Bi4Sc4Se8TeS3 (Pm) by PET-MAD-S 1.6+D3(BJ) (machine-learned potential) => bulk modulus 35 GPa
BiSb3SeTe5, sheet, +4% uniaxial strain in its plane, at right angles to a shortest lattice vector, other dimensions held by HSE06@PBE (remark: doubtful) => ionization energy 5.29 eV
WNb (Cmm2) by DFT (r2SCAN) => density of states within about 0.2 eV of the Fermi level 0.673 states/eV per atom
NiCu4 (I4/mmm) by DFT (r2SCAN) => density of states within about 0.2 eV of the Fermi level 0.480 states/eV per atom
CsBaP (F-43m) by PET-OMAD-S (machine-learned potential) => formation energy -0.56 eV/atom
CsCrTe2 (R3m), +1% biaxial strain in the (0001) plane, other dimensions held by DFT (r2SCAN) => hole mass (harmonic mean over directions) 0.696 m_e, largest spin moment on one atom 3.433 μB, energy relative to the unstrained cell 1.518 meV/atom, mean in-plane stress, positive in tension 0.761 GPa
MgAl2P2 (P63/mmc) by DFT-PBEsol => elastic constant C44 34.80 GPa, Poisson's ratio (Hill average) 0.249, longitudinal speed of sound in a polycrystal 7.486 km/s, transverse speed of sound in a polycrystal 4.330 km/s, elastic Debye temperature 533.8 K
Cd2PtO4 (Cmmm), on the lattice of Ca2PtO4 by DFT-PBEsol => bulk modulus 110 GPa
Mg2CdSnSe4 (Pmm2) by DFT-PBEsol => density of states within about 0.2 eV of the Fermi level 0.098 states/eV per atom, shear modulus (Hill average) 33.59 GPa, Young's modulus (Hill average) 85.66 GPa, Poisson's ratio (Hill average) 0.275, longitudinal speed of sound in a polycrystal 4.434 km/s, transverse speed of sound in a polycrystal 2.471 km/s
Cs2RuF6 (Fm-3m) by AM05 => net magnetic moment 0.22 μB/atom
Cr3Mo5 (Im-3m) by TM => volume 14.1 Å³/atom
α-titanium (P63/mmc), -0.5% biaxial strain in the (11-20) plane by PET-OMat-S (machine-learned potential) => energy relative to the unstrained cell 0.594 meV/atom, mean in-plane stress, positive in tension -1.099 GPa
TiO (P-62m) by DFT (r2SCAN) => elastic constant C33 422.0 GPa, elastic constant C44 153.9 GPa, Poisson's ratio (Hill average) 0.245, longitudinal speed of sound in a polycrystal 9.075 km/s, transverse speed of sound in a polycrystal 5.270 km/s, elastic Debye temperature 799.6 K; vs experimental value: TiO (cubic, Fm-3m): Debye temperature = 612 K
Ba3CaGe2O8 (P-3m1) by DFT-PBEsol => mean electron effective mass 0.39 m_e
Lu2IrCo (P4/mmm), at 2.5 GPa by LAK => net magnetic moment 0.13 μB/atom
Hf2GeSiO8 (P2/m), on the lattice of Hf2SnSiO8 by DD-RSH-CAM => theoretical smallest direct gap 4.326 eV
Ti2WSn (Cmcm) by DFT-PBEsol => volume 16.7 Å³/atom
CoPt7 (Fm-3m), +2% biaxial strain in the (001) plane, other dimensions held by DFT (r2SCAN) => spin polarisation near the Fermi level -16.63 %, largest spin moment on one atom 2.393 μB, orbital moment of the most magnetic element 0.050 μB, energy relative to the unstrained cell 19.41 meV/atom, mean in-plane stress, positive in tension 9.842 GPa
PtSeO4 (Cmcm), at 2.5 GPa by DFT (LDA) => mean electron effective mass 0.55 m_e
Hf3Sc3Rh4In6 (Amm2) by GAM => formation energy -0.48 eV/atom
AuIn (Pnma), +1.2% uniaxial strain along [100] by MACE-MPA-0 (machine-learned potential) => energy relative to the unstrained cell 0.168 meV/atom, uniaxial stress, positive in tension 0.204 GPa
Fe6Ga2N (P4/mmm), +1.6% biaxial strain in the (001) plane by DFT-PBEsol => volume 10.8 Å³/atom
Cr2Co (Fd-3m) by DFT (LDA) => density of states within about 0.2 eV of the Fermi level 1.084 states/eV per atom
Ni2Cu3 (Immm), +2% biaxial strain in the (100) plane by MEAM (force field) => volume 11.7 Å³/atom
BaTiAs2 (P63/mmc) by DFT (r2SCAN) => density 5.638 g/cm³, mean distance to the nearest neighbour 2.801 Å, lattice constant a 3.965 Å, lattice constant c 14.49 Å, mean distance from the Ti site to its 6 nearest neighbours 2.661 Å
K3Tl2AuO2Te (P-4m2) by DFT-PBEsol (remark: without LO-TO splitting) => highest zone-center phonon frequency 571 cm-1
CoNi2AuIn2 (P-4m2) by hybrid DFT (HSE06) (remark: not the ground state) => volume 16.0 Å³/atom
LiNbIrIn (F-43m) by DFT (r2SCAN) => bulk modulus 167 GPa
SnGeTe3 (P-31m) by MGGAC => density of states within about 0.2 eV of the Fermi level 0.339 states/eV per atom
SrLu2HfO6 (R-3), on the lattice of SrLa2HfO6 by hybrid DFT (HSE06) => mean distance to the nearest neighbour 2.187 Å, mean distance from the Lu site to its 6 nearest neighbours 2.307 Å
Sr2Cu3O5 (Immm), -2.25% biaxial strain in the (001) plane by DFT-PBEsol => density of states within about 0.2 eV of the Fermi level 0.467 states/eV per atom, mean in-plane stress, positive in tension -5.010 GPa
MnNi5Cu2 (I4/mmm), at 8 GPa by DFT-PBEsol => lattice constant a 3.482 Å, lattice constant c 13.71 Å, density 9.506 g/cm³, mean distance to the nearest neighbour 2.433 Å, shortest distance from Ni to its first shell of neighbours 2.425 Å, longest distance from Ni to its first shell of neighbours 2.465 Å